First-principles data

When diffusion of interstitial Pd in Ta₂AlC (space group P6₃/mmc, hexagonal) is calculated with r²SCAN, the m_Pd at the TS is 0 Bohr magnetons, the transition-state relaxation volume is 13.6 Å^3, the minimum Pd-Al distance at the transition state is 2.26 Å and the minimum Pd-Ta distance at the transition state is 2.58 Å.